Simulation summary

non-crystalline In–Ga–Zn oxide with [In]:[Ga]:[Zn] = 2:1:3, O atom (bonded to 1 In and 3 Zn; 3.89 Å from the defect) at interstitial H (charge +1; as a hydroxyl; nearest metals Ga at 2.2 Å, Zn at 2.4 Å, Zn at 2.6 Å, Ga at 2.9 Å and In at 2.9 Å)
functional: r2SCAN
remark: such values missed their lab check; a learned potential made the glass
nuclear quadrupole coupling constant C_Q of ¹⁷O: -1.91 MHz
quadrupolar asymmetry parameter η<sub>Q</sub>: 0.47

ZrHfO<sub>4</sub> (Pc), N–Si defect pair (N<sub>O</sub>–Si<sub>Hf</sub>), polar orthorhombic phase, Hf and Zr in alternate (001) planes, charge +2, spin 1/2, on the O site with 2 Hf and 2 Zr at a mean 2.19 Å, about C1 symmetry, nucleus: Hf with 7 O at 2.09 to 2.24 Å, 3.5 Å from the atom with the most spin
functional: DD-PBE0 on HSE06 geometries
Voronoi spin population of the atom: 0.002 electrons

(110) facet of MgF<sub>2</sub>, reaction Mg* + 2 F* + 2 PEt3(g) → Mg vacancy + MgF2(PEt3)2(g) at a top Mg atom (originally bonded to 5 F), 1.58 nm² cell
functional: HSE06-D3(BJ)//r2SCAN+rVV10
remark: not checked against measurements
overall energy of reaction per atom etched: 3.70 eV

amorphous In-Ga oxide (In:Ga = 1:5), O atom (neighbours Ga at 1.84 Å (which has 4 O), Ga at 1.93 Å (6 O), Ga at 1.93 Å (5 O); 3.26 Å from the defect) at an O vacancy (charge 0; the missing O was bonded to 1 In and 3 Ga; nearest metals Ga at 1.3 Å, In at 2.2 Å, Ga at 2.4 Å, Ga at 3.0 Å and In at 3.5 Å), 1 eV broadening, energy scale calibrated to ZnO's measured peak
functional: r2SCAN with a full core hole
remark: not checked against measurements; a learned potential made the glass
cross section at the 1st of 3 maxima in the O K-edge NEXAFS spectrum: 1.00 Mb
O K-edge XANES peak height (absolute cross section, 2nd of 3 peaks): 1.10 Mb
O K-edge XAS peak height (absolute cross section, 3rd of 3 peaks): 0.64 Mb

aqueous reaction H2O2 + H8O6Si4 (SMILES O[Si]1(O)O[SiH2]O[SiH2]O[SiH2]O1) → Si(OH)2(OOH)(OSiH2OSiH2OSiH2OH), undissociated molecules at 1 mol/L in pure water, no explicit solvent
functional: DLPNO-CCSD(T)/CBS//B3LYP-D4 plus ωB97M-V/SMD solvation
remark: checked against only a few measurements
ΔG of reaction (25 °C): 54.1 kJ mol⁻¹

corundum (Al<sub>2</sub>O<sub>3</sub>), C–Cu defect pair (C<sub>O</sub>–Cu<sub>i</sub>), charge 0, spin 1/2, about C1 symmetry, nucleus: Al with 5 O at 1.84 to 2.12 Å, 1 C at 1.93 Å and 1 Cu at 2.21 Å, 2.21 Å from the atom with the most spin
functional: r2SCAN on HSE06 geometries
remark: the isotropic part lacks core polarization
isotropic component of the aluminum-27 hyperfine interaction: 18.9 MHz
²⁷Al anisotropic hyperfine constant b (A∥ = a + 2b): 3.37 MHz

hydroxylated h-La<sub>2</sub>O<sub>3</sub>(0001) slab carrying 10.0 OH groups per nm², band of the antisymmetric La-O stretch of OH bonded to three La (mixed with the bend of OH bonded to three La; 2 modes per cell) at the reacting site after the step O-H* + MoO2Cl2 → O-MoO2Cl* + HCl, 1.2 nm² cell
functional: r2SCAN+rVV10
remark: not checked against measurements; one of several forms of this termination; the product may have lower forms; less sure, as it couples to atoms that were held
per-cell infrared absorption intensity for light polarized normal to the surface: 4.9 km/mol

bare Ir(111), ordered monolayer of the phosphonic acid C11H23O3P (R-PO(OH)2 → RPO3H* + ½ H2, R = undec-10-enyl), 4.49 molecules per nm², 2 per cell
functional: rev-vdW-DF2
remark: this kind of calculation missed its lab check
ML thickness (top atom of uncoated substrate to top atom of film, leaving out H): 13.8 Å